Simulation summary

Calculations on Sc$_{3}$PS$_{2}$ [No. 71] with r2SCAN yield a magnetic moment of 0.00 μB/atom.
Calculations on the strontium gold arsenide SrAuAs [No. 194] with r²SCAN+rVV10 yield a magnetic moment of 0.00 μB/atom.